Task: estimate the the study of adsorption in HSE06+D4 (starting from r2SCAN's structures) result for the (10-10) surface of trigonal IrPd11Au4Sn10Sb6 (P-3m1) (remark: on one of two sides that nearly tie).
Answer: adsorption energy of S by HSE06+D4 -0.44 eV and adsorption energy of H less that of S by HSE06+D4 0.06 eV

Q: What does the study of adsorption in HSE06+D4 (starting from r2SCAN+rVV10's structures) give for the (001) surface of tetragonal AgIn3Sb2Te2 (P-4m2)?
A: The adsorption energy of S by HSE06+D4 is 0.66 eV.

Task: estimate the the study of adsorption in HSE06+D4 (starting from r2SCAN's structures) result for the (10-10) surface of hexagonal Cu3Ge (P63/mmc).
Answer: adsorption energy of S by HSE06+D4 -1.10 eV

Q: What does the study of adsorption in HSE06+D4 (starting from r2SCAN's structures) give for the (0001) surface of hexagonal PtIn (P6/mmm) (slab: large) (remark: on one of two sides that nearly tie)?
A: The adsorption energy of S by HSE06+D4 is -1.12 eV and the adsorption energy of H less that of S by HSE06+D4 is 0.41 eV.

Task: estimate the the study of adsorption in HSE06+D4 (starting from r2SCAN's structures) result for the (001) surface of orthorhombic Ni3Sn2Sb (Immm).
Answer: adsorption energy of S by HSE06+D4 -1.34 eV

Q: What does the study of adsorption in HSE06+D4 (starting from r2SCAN+rVV10's structures) give for the (100) surface of orthorhombic BaAg2SnS4 (I222)?
A: The adsorption energy of S by HSE06+D4 is 0.50 eV.

Task: estimate the the study of adsorption in HSE06+D4 (starting from r2SCAN's structures) result for the (010) surface of Lu2S3 (Fddd).
Answer: adsorption energy of S by HSE06+D4 -0.07 eV